Calculated properties

Within HSE06 (partly with r2SCAN force constants) + T-matrix and Boltzmann transport, Fe on C's site in 3C-SiC (space group F-43m) (charge +3, 3 unpaired electrons, Fe relaxed off the site, like an interstitial beside a vacancy, no free-carrier scattering, 1e20 defects/cm³) (remark: the same calculation in r2SCAN missed its lab check on dopants that give free carriers; the defect's scattering is probably a little low; leaves out scattering by the defect's spin or reorientation; may not be converged in the phonon mesh; from a small supercell, whose images affect the defect strongly) is found to have a κ_lat at 300 K with boundary scattering (L = 20 nm) of 25.9 W m⁻¹ K⁻¹, a κ_lat at 300 K with boundary scattering (L = 100 nm) of 48.1 W m⁻¹ K⁻¹ and a κ_lat at 300 K with boundary scattering (L = 1000 nm) of 73.1 W m⁻¹ K⁻¹.